DFT results

1. WMgK4N4 (space group I222): a learned potential, on slabs that it relaxed and DFT didn't area-weighted surface energy of the Wulff shape (MLIP-relaxed slabs, no DFT relaxation) 0.74 J m⁻², area fraction of the dominant facet family in the Wulff shape (MLIP-relaxed slabs, no DFT relaxation) 34 %, Wulff shape flatness (MLIP-relaxed slabs, no DFT relaxation) 1.36, Wulff shape elongation (MLIP-relaxed slabs, no DFT relaxation) 1.46, sphericity of the equilibrium crystal shape from slabs relaxed with a machine-learning potential rather than DFT 0.89
2. C49 titanium disilicide (150) (space group Cmcm): r2SCAN meta-GGA electron work function 4.46 eV [experiment: TiSi2 (Fddd): work function = 4 eV]
3. Ti2Zr3Si3 (111) (space group Pnma): r2SCAN meta-GGA electron work function 3.76 eV
4. Na2HfO3 (space group R-3): r²SCAN+rVV10 net magnetic moment μ 0.00 Bohr magnetons per atom
5. Sn5AlCd5GdSb3As9 (01-1) (space group P1): r2SCAN meta-GGA (remark: may be polar) surface energy 0.59 J m⁻²
6. Ta2Ti2Sc9C11 (space group P-1): r2SCAN meta-GGA bulk elastic modulus 141 GPa
7. In2SrSe2S2 (space group Cccm): HSEsol formation enthalpy -1.18 eV per atom
8. Na2Ti4O9 (sodium tetratitanate) (space group C2/m): r2SCAN meta-GGA formation enthalpy -3.07 eV per atom